First-principles data

Task: estimate the r2SCAN-D4//ωB97X-D3(BJ) result for the gas-phase dissociative electron attachment e⁻ + Ni(OH)(iPr-amd) → Ni(OH)⁻ + iPr-amd (iPr-amd: N,N'-diisopropylacetamidinato) (remark: not checked against measurements; a ground state's spin is unsure).
Answer: E$_{th}$ (thermochemical, 0 K) 2.71 eV

Q: What does B2GP-PLYP-D3(BJ)//ωB97X-D3(BJ) give for the gas-phase dissociative ionization e⁻ + Ta(NMe2)5 → Ta(NMe2)4 + NMe2⁺ (rearranged) + 2 e⁻ (remark: not checked against measurements)?
A: The E$_{th}$ (thermochemical, 0 K) is 8.78 eV.

Q: What does PBE0-D3(BJ)//ωB97X-D3(BJ) give for the gas-phase dissociative ionization e⁻ + YCl2(NiPr2) → YCl(NiPr2)⁺ (rearranged) + Cl + 2 e⁻ (remark: not checked against measurements)?
A: The E$_{th}$ (thermochemical, 0 K) is 10.68 eV.

Q: What does CCSD(T)//ωB97X-D3(BJ) give for the gas-phase dissociative ionization e⁻ + Hf(NMe2)(OEt) → Hf(OEt)⁺ + NMe2 + 2 e⁻ (remark: not checked against measurements; spin-contaminated)?
A: The E$_{th}$ (thermochemical, 0 K) is 10.03 eV.

Q: What does ωB97M-V//ωB97X-D3(BJ) give for the gas-phase dissociative electron attachment e⁻ + SbCl2(NHtBu) → SbCl2⁻ + NHtBu (remark: not checked against measurements; a ground state's spin is unsure)?
A: The E$_{th}$ (thermochemical, 0 K) is 0.81 eV.

Q: What does ωB97M-V//ωB97X-D3(BJ) give for the gas-phase dissociative electron attachment e⁻ + Se(NH2)(OtBu) → Se(NH2)⁻ + OtBu (remark: not checked against measurements)?
A: The E$_{th}$ (thermochemical, 0 K) is 0.94 eV.

Task: estimate the r2SCAN-D4//ωB97X-D3(BJ) result for the gas-phase dissociative electron attachment e⁻ + CoCp(NCMe) → Co(NCMe)⁻ (as loosely held pieces) + Cp (NCMe: acetonitrile) (remark: not checked against measurements; a ground state's spin is unsure; another form is lower in this method).
Answer: E$_{th}$ (thermochemical, 0 K) 3.47 eV

Q: What does CCSD(T)//ωB97X-D3(BJ) give for the gas-phase dissociative ionization e⁻ + Hf(NMe2) → Hf + NMe2⁺ (rearranged) + 2 e⁻ (remark: not checked against measurements; an atom's spin-orbit lowering may be too small)?
A: The E$_{th}$ (thermochemical, 0 K) is 9.75 eV.

Q: What does ωB97M-V//ωB97X-D3(BJ) give for the gas-phase dissociative ionization e⁻ + YCp2(SiH3) → YCp(SiH3)⁺ + Cp + 2 e⁻ (remark: not checked against measurements)?
A: The E$_{th}$ (thermochemical, 0 K) is 10.26 eV.

Task: estimate the CCSD(T)//ωB97X-D3(BJ) result for the gas-phase dissociative electron attachment e⁻ + ScCl2(NEtMe) → ScCl2⁻ + NEtMe (remark: not checked against measurements; spin-contaminated).
Answer: E$_{th}$ (thermochemical, 0 K) 2.54 eV

Q: What does B2GP-PLYP-D3(BJ)//ωB97X-D3(BJ) give for the gas-phase dissociative ionization e⁻ + NbF5(PMe3) → NbF5⁺ + PMe3 + 2 e⁻ (remark: not checked against measurements)?
A: The E$_{th}$ (thermochemical, 0 K) is 14.50 eV.

Task: estimate the B2GP-PLYP-D3(BJ)//ωB97X-D3(BJ) result for the gas-phase dissociative ionization e⁻ + Mo(NCMe)2 → Mo(NCMe) + MeCN⁺ + 2 e⁻ (NCMe: acetonitrile) (remark: not checked against measurements).
Answer: E$_{th}$ (thermochemical, 0 K) 14.01 eV

Task: estimate the CCSD(T)//ωB97X-D3(BJ) result for the gas-phase ion-pair formation e⁻ + WCp(NO) → W(NO)⁺ + Cp⁻ + e⁻ (remark: not checked against measurements; some of this molecule's thresholds have a large triples correction; a ground state's spin is unsure).
Answer: E$_{th}$ (thermochemical, 0 K) 10.58 eV

Task: estimate the PBE0-D3(BJ)//ωB97X-D3(BJ) result for the gas-phase dissociative ionization e⁻ + Y(NH2)(NMe2)2 → Y(NH2)(NMe2) + NMe2⁺ (rearranged) + 2 e⁻ (remark: not checked against measurements).
Answer: E$_{th}$ (thermochemical, 0 K) 9.31 eV

Q: What does B2GP-PLYP-D3(BJ)//ωB97X-D3(BJ) give for the gas-phase dissociative ionization e⁻ + Co(vtms)(CO)(NO) → Co(vtms)(NO)⁺ + CO + 2 e⁻ (vtms: vinyltrimethylsilane) (remark: not checked against measurements; a ground state's spin is unsure)?
A: The E$_{th}$ (thermochemical, 0 K) is 8.37 eV.

Q: What does CCSD(T)//ωB97X-D3(BJ) give for the electron-induced loss of a singly charged fluorine cation from gas-phase TiF$_4$(PH$_3$) leaving neutral TiF$_3$(PH$_3$) and 2 free electrons (remark: not checked against measurements; some of this molecule's thresholds have a large triples correction)?
A: The E$_{th}$ (thermochemical, 0 K) is 22.88 eV.